Calculations on C$_{20}$H$_{12}$Cl$_4$N$_2$ [P2$_1$/c, #14] with r²SCAN+rVV10 yield a hole mass along the a-axis of 1.9 m0 and a hole effective mass perpendicular to the ab plane of 28 m0. Calculations on monazite-type CaSeO$_4$ with r2SCAN meta-GGA yield a hole mass 13° off the ab-plane normal of 6.8 m0, a hole effective mass along [010] of 7.7 m0 and a hole band mass in a direction inclined at 13° to [100] of 22 m0. Calculations on the rubidium potassium manganese sulfide RbKMnS$_3$ [P$\bar{1}$, #2] with r²SCAN+rVV10 yield a c-axis hole mass m$_h$,c of 3.7 m0 and a hole mass along an axis tilted 2° from [1$\bar{1}$0] of 14 m0. With r²SCAN+rVV10, we obtain for C5H6N2O2 [Ibam] a hole effective mass along [010] of 5.7 m0, a c-axis hole mass m$_h$,c of 9.2 m0 and a hole mass along the a-axis of 15 m0. Calculations on the barium calcium sulfide Ba$_2$CaS$_3$ [Immm, #71] with r²SCAN+rVV10 yield a hole effective mass along [010] of 0.57 m0, a hole mass along the a-axis of 1.2 m0 and a c-axis hole mass m$_h$,c of 1.6 m0. With r2SCAN meta-GGA, we obtain for RuTa$_2$O$_7$F [Cmmm, #65] a c-axis hole mass m$_h$,c of 0.51 m0 and a hole mass along the a-axis of 6.0 m0. Calculations on C$_{10}$H$_{10}$Cu$_3$N$_4$O$_{12}$ [P2$_1$/c, #14] with r²SCAN+rVV10 yield a hole effective mass along [010] of 11 m0, a hole effective mass along a* of 29 m0 and a c-axis hole mass m$_h$,c of 33 m0. With r²SCAN+rVV10, we obtain for the potassium thorium chloride K$_3$ThCl$_7$ [Cm, #8] a hole mass along the a-axis of 2.1 m0, a hole effective mass along [010] of 2.5 m0 and a hole effective mass perpendicular to the ab plane of 16 m0. With r2SCAN meta-GGA, we obtain for BaPuV2O8 [C2/m] a hole effective mass along a* of 6.3 m0 and a hole effective mass along [010] of 14 m0. Calculations on C$_{20}$H$_{14}$F$_2$O$_3$ [P$\bar{1}$, #2] with r²SCAN+rVV10 yield a hole band mass in a direction inclined at 16° to [100] of 14 m0, a hole mass along an axis tilted 20° from [1$\bar{1}$1] of 24 m0 and a hole mass along an axis tilted 7° from [111] of 33 m0. Calculations on Lu5Y11O24 [P1] with r2SCAN meta-GGA yield a hole mass along an axis tilted 2° from [101] of 2.8 m0, an effective mass of holes at 4° to the ac-plane normal of 7.6 m0 and a hole mass along an axis tilted 4° from [10$\bar{1}$] of 9.8 m0. With r²SCAN+rVV10, we obtain for the sodium technetium iodide Na$_2$TcI$_6$ [R$\bar{3}$, #148] a hole eff. mass (ab plane) of 1.8 m0 and a c-axis hole mass m$_h$,c of 0.51 m0. With r²SCAN+rVV10, we obtain for the cesium nickel iron sulfide Cs$_2$NiFeS$_4$ [Fddd, #70] a hole mass along the a-axis of 0.36 m0 and a hole effective mass along [010] of 36 m0. Calculations on C$_{16}$H$_{28}$Cl$_2$N$_4$PdS$_2$ [P$\bar{1}$, #2] with r²SCAN+rVV10 yield an effective mass of holes at 11° to the ac-plane normal of 6.5 m0 and a hole band mass in a direction inclined at 10° to [100] of 9.2 m0. With r²SCAN+rVV10, we obtain for Tl$_2$TiBr$_2$Cl$_4$ [C2/m, #12] a hole effective mass along [010] of 0.98 m0, a c-axis hole mass m$_h$,c of 1.1 m0 and a hole effective mass along a* of 1.7 m0. Calculations on C$_7$H$_6$N$_4$O$_2$ [P2$_1$/c, #14] with r²SCAN+rVV10 yield a hole effective mass along [010] of 2.5 m0, a hole mass along an axis tilted 30° from [101] of 3.1 m0 and a hole mass along an axis tilted 25° from [10$\bar{1}$] of 6.1 m0. Calculations on the barium lanthanum chromium oxide BaLaCrO$_4$ [I4mm, #107] with r²SCAN+U yield a hole eff. mass (ab plane) of 3.8 m0. Calculations on BaAu$_2$Te$_2$S$_6$ [P$\bar{1}$, #2] with r²SCAN+rVV10 yield a hole band mass in a direction inclined at 22° to [100] of 0.97 m0, a hole mass along an axis tilted 8° from [11$\bar{1}$] of 1.7 m0 and a hole mass along an axis tilted 17° from [011] of 2.2 m0. Calculations on the calcium gold fluoride CaAuF$_5$ [P$\bar{1}$, #2] with r2SCAN meta-GGA yield a hole mass along an axis tilted 13° from [01$\bar{1}$] of 3.5 m0, a hole mass along an axis tilted 8° from [1$\bar{1}$$\bar{1}$] of 9.8 m0 and a hole effective mass at 24° from the a* axis of 19 m0. Calculations on Sn2SiS4 [P21/c] with r²SCAN+rVV10 yield a hole band mass in a direction inclined at 20° to [001] of 1.1 m0, a hole effective mass at 20° from the a* axis of 2.9 m0 and a hole effective mass along [010] of 3.7 m0. With r2SCAN meta-GGA, we obtain for the thallium copper tantalum sulfide TlCu$_2$TaS$_4$ [Ama2, #40] a hole mass along the a-axis of 0.68 m0, a hole effective mass along [010] of 6.8 m0 and a c-axis hole mass m$_h$,c of 6.8 m0. Calculations on the radium strontium fluoride Ra$_2$SrF$_6$ [Immm, #71] with r2SCAN meta-GGA yield a hole effective mass along [010] of 6.8 m0, a hole mass along the a-axis of 8.2 m0 and a c-axis hole mass m$_h$,c of 28 m0. With r²SCAN+U, we obtain for the magnesium vanadium oxide Mg$_2$V$_3$O$_8$ [C2/m, #12] a hole effective mass along [010] of 3.0 m0, a hole effective mass perpendicular to the ab plane of 8.1 m0 and a hole mass along the a-axis of 13 m0. With r²SCAN+rVV10, we obtain for ThOI [R$\bar{3}$m, #166] a hole eff. mass (ab plane) of 1.6 m0 and a c-axis hole mass m$_h$,c of 8.0 m0.